DFT results

HSE predicts that N₂OTi₆ (space group P3̄1m, trigonal) has a density of states N(E) averaged over approximately E_F ± 0.4 eV of 0.447 states/eV per atom.
r²SCAN gives the (010) face of Al₂InN₅Sc₂ (space group Imm2, orthorhombic) (4.4 Å thin film) a specific surface energy of 1.07 J/m2.
r2SCAN+rVV10 predicts that AsRuSe (space group P2₁, monoclinic) has a hole effective mass (harmonic mean over directions) of 0.850 m_0.
r²SCAN predicts that Ce₂Ga₁₀Ni (space group I4/mmm, tetragonal) has a density of states N(E) averaged over approximately E_F ± 0.4 eV of 0.658 states/eV per atom and a maximum spin magnetic moment on a single atom of 0.959 Bohr magnetons.
r²SCAN predicts that a neutral Ag vacancy (next to 5 Ag, 1 Ru and 8 Sc) in Sc4RuAg3 (space group P4/mmm) (32-atom cell) has an average outward breathing displacement of the defect's nearest neighbours of -0.021 Å and a largest host-atom relaxation distance of 0.051 Å.
GGA-PBEsol gives the (010) face of CoGeZr (space group Pnma, orthorhombic) (3.9 Å thin film) a specific surface energy of 2.22 J/m2.
rVV10 gives a sheet of CrPS3Te (space group C2/m) (1 layer) a formation enthalpy of -0.31 eV/atom.
r²SCAN predicts that C₂HfMo₂N₂Ta (space group C2/m, monoclinic) has a density of 11.54 g/cm³, an average nearest-neighbor distance of 2.185 Å, a unit-cell parameter a of 10.34 Å, a unit-cell edge length b of 3.129 Å, a c of 10.93 Å and a β (conventional cell) of 100.9 degrees.
PBEsol+U predicts that the (112̄0) face of BaCoO₆Os (space group P312, trigonal) (5.1 Å thin film) has a magnetization M of 0.33 μ_B/atom.
GGA-PBEsol gives neutral interstitial calcium in Ca₂MgPd₃Sb₄ (space group P4̄m2, tetragonal) (cell size N_atoms = 30) a density of states N(E) averaged over approximately E_F ± 0.4 eV of 0.329 states/eV per atom.
HSE predicts that arsenic replacing silicon in CGeSi (space group I4̄m2, tetragonal) (1/10 substitution) has a substitutional energy of 1.56 eV.
PET-MAD-S 1.6 (machine-learned potential) predicts that Au₅Ta (space group C2/m, monoclinic) (remark: without LO-TO splitting) has a highest Γ-point phonon frequency of 151 cm-1.
HISS gives a neutral selenium vacancy (site 3 of 7) in Ga₆In₂SSe₇ (space group P3m1, trigonal) (cell size N_atoms = 48) a calculated largest gap near E_F of 1.152 eV and a calculated energy gap between occupied and unoccupied states of 1.152 eV.
TM gives a neutral Ni vacancy (4-fold site) in HfZrTiPdNi3As4 (space group P1) (33-atom cell, from the pure elements) (remark: doubtful: it includes the strain energy of another functional's geometry) a defect formation energy of 1.41 eV.
HSE gives the (100) surface of BaAl2Sn2 (space group P4/nmm) (5.1 Å film) a calculated bandgap energy of 0.00 eV.
r²SCAN predicts that TiCoAgAl (space group P4mm) has a unit-cell parameter a of 2.848 Å, a c of 7.026 Å, a density of 7.043 g/cm³, an average nearest-neighbor distance of 2.557 Å and a shortest interatomic distance of 2.460 Å.
PET-OMat-S (machine-learned potential) predicts that a neutral B vacancy in Co9B2Ge4 (space group I-42m) (30-atom cell, from the pure elements) has a defect formation energy of 1.70 eV.
GGA-PBEsol gives the (101) face of Ag₅HfMg₄ (space group P4/mmm, tetragonal) (12.5 Å thin film) a density of states N(E) averaged over approximately E_F ± 0.2 eV of 0.462 states/eV per atom.
MACE-MPA-0 (machine-learned potential) gives the (100) face of Cl₅Cs₂MoO (space group I4mm, tetragonal) (3.6 Å thin film) a specific surface energy of 0.15 J/m2.
HISS gives the (001) face of F₄NaV (space group P2₁/c, monoclinic) (11.0 Å thin film) a calculated bandgap energy of 4.58 eV.
GGA-PBEsol gives nitrogen replacing oxygen in BaCF₂MnO₃ (space group P6₃/m, hexagonal) (1/18 substitution) a calculated energy gap between occupied and unoccupied states of 0.317 eV.
r²SCAN predicts that the (0001) face of AuCu₂Sn₄ (space group R3̄m, rhombohedral) (8.9 Å thin film) has a work function of 4.47 eV.
PET-OMAD-S (machine-learned potential) predicts that Ir₄La₄Pd₃Zn (space group P2/m, monoclinic) has a G_H of 39.50 GPa, an E_Hill of 108.1 GPa, a highest Γ-point phonon frequency of the simulation cell of 236.0 cm-1, a LaIrPd–LaIrZn mixing energy (Imma endmembers as reference) of -32.78 meV atom⁻¹, a ν_VRH of 0.368 and a longitudinal acoustic velocity (polycrystalline average) of 3.885 km s⁻¹.
r²SCAN gives a neutral oxygen vacancy (site 1 of 3) in AgInO₈Se₂ (space group C2/m, monoclinic) (36-atom supercell, elemental reference states) a defect formation energy of 1.18 eV.